Computed values

[rev-vdW-DF2] CHCCHCC adsorbed on Al/Co-terminated CoAl(110) precovered with 14.3 Al per nm², 0.91 nm² cell (remark: the surface itself rearranges): ΔWF on adsorption = 0.11 eV, highest harmonic wavenumber of the adsorbate = 2994 cm⁻¹